When a (0 0 1)-oriented orthorhombic PdAg2 surface (Pnma, No. 62) (film 9.1 angstroms in thickness) is calculated with BEEF-vdW, the density of states within about 0.2 eV of the Fermi level is 0.330 states/eV per atom. We ran rev-vdW-DF2 on Hf3Si2 (P4/mbm) and found that its density of states within about 0.2 eV of the Fermi level is 0.664 states/eV per atom. We ran DFT-LDA on a (1 0 1)-oriented tetragonal TaIr4Al5 surface (P4/mmm, No. 123) (film 8.7 angstroms in thickness) and found that its density of states within about 0.2 eV of the Fermi level is 0.424 states/eV per atom. We ran DFT-LDA on a (100) surface slab of NiAu5 (~13 Å thick ({100} of the parent tetragonal lattice)) and found that its density of states within about 0.2 eV of the Fermi level is 0.543 states/eV per atom. When the (001) surface of MgIn8 (I4/mmm) (7.3 Å film) is calculated with DFT (r2SCAN) (remark: doubtful), the density of states within about 0.2 eV of the Fermi level is 0.157 states/eV per atom. We ran rev-vdW-DF2 on MgSc2Hf (P4/mmm) and found that its density of states within about 0.2 eV of the Fermi level is 1.120 states/eV per atom and its mean Fermi velocity is 2.068 10⁵ m/s. When a (10-10)-oriented trigonal Li2NbF6 surface (P-31m, No. 162) (film 12.8 angstroms in thickness) is calculated with DFT (PBEsol), the density of states within about 0.2 eV of the Fermi level is 1.554 states/eV per atom. When a (10-10)-oriented hexagonal Ag3Sn surface (P6_3/mmc, No. 194) (film 10.3 angstroms in thickness) is calculated with DFT (r2SCAN) (remark: doubtful), the density of states within about 0.2 eV of the Fermi level is 0.393 states/eV per atom. When a (1 0 1)-oriented tetragonal Ti2Te surface (I4/mmm, No. 139) (film 13.0 angstroms in thickness) is calculated with r2SCAN+SOC, the density of states within about 0.2 eV of the Fermi level is 1.188 states/eV per atom. When a (100) surface slab of Pd5Ni7 (t_film ≈ 12 Å, surface ∥ parent {10-12}_hex, Pt replacing the outermost Pd) is calculated with hybrid DFT (HSE06), the density of states within about 0.2 eV of the Fermi level is 0.330 states/eV per atom, the spin polarisation near the Fermi level is -31.28 % and the largest spin moment on one atom is 1.395 μB. We ran HSEsol on a (10-10)-oriented hexagonal Y2MnGa3 surface (P6_3/mmc, No. 194) (film 14.3 angstroms in thickness) and found that its density of states within about 0.2 eV of the Fermi level is 0.361 states/eV per atom, its spin polarisation near the Fermi level is 27.77 % and its largest spin moment on one atom is 4.181 μB. When MgPt3 (Pm-3m) is calculated with DFT (r2SCAN), the density of states within about 0.2 eV of the Fermi level is 0.853 states/eV per atom and the mean Fermi velocity is 4.641 10⁵ m/s. When the (110) surface of MgMn2Rh3 (P4/mmm) (8.5 Å film) is calculated with hybrid DFT (HSE06), the density of states within about 0.2 eV of the Fermi level is 0.400 states/eV per atom, the spin polarisation near the Fermi level is 29.97 % and the largest spin moment on one atom is 4.409 μB. When tetragonal BaAuAl2Ge (I4mm, No. 107) is calculated with SOGGA, the density of states within about 0.2 eV of the Fermi level is 0.293 states/eV per atom. When tetragonal Pd5SnSe2 (I4/mmm, No. 139) is calculated with DFT-LDA, the density of states within about 0.2 eV of the Fermi level is 0.410 states/eV per atom. We ran r2SCAN+SOC on a (10-10)-oriented hexagonal Ta2AgAl3 surface (P6_3/mmc, No. 194) (film 9.0 angstroms in thickness) and found that its density of states within about 0.2 eV of the Fermi level is 0.413 states/eV per atom.